DFT results

## Cd2Zn3S5 (space group I-4m2)
DFT (r2SCAN) results
calculated E_gap: 2.04 eV

## TaIrSi (space group F-43m)
BEEF-vdW results
calculated E_gap: 0.84 eV